We ran r²SCAN on the (V_S + Nb_Mo) complex in 2H-molybdenum disulfide in P63/mmc, no. 194 (2H polytype, at the measured lattice, charge -1, atom: Mo with 5 S at 2.37 to 2.40 Å, 2.4 Å from the defect) (remark: the vacancy's electrons may be shared out unevenly) and found that its ground-state q_Bader(Mo) is 1.02 e and its Mo Bader charge variation ΔQ with respect to the perfect lattice is -0.22 e.